Computed values

Nb6RhPt (space group Pm-3) by SG4 → calculated bandgap energy 0.00 eV
HfZr2SnO8 (space group P-42m) by r2SCAN meta-GGA → lowest ω_opt(Γ) (< 0 if imaginary) 113.6 1/cm, one-third of the trace of the high-frequency dielectric tensor 4.909, static refractive index n(0) averaged over directions 2.216, birefringence Δn (ne − no) -0.009
Zn2HfO4 (space group C2/m) by DD-RSH-CAM → calculated direct gap Eg,dir 5.986 eV
TaW5 (space group Cmmm) by MACE-MPA-0 (machine-learned potential) → volume per atom 16.3 Å³/atom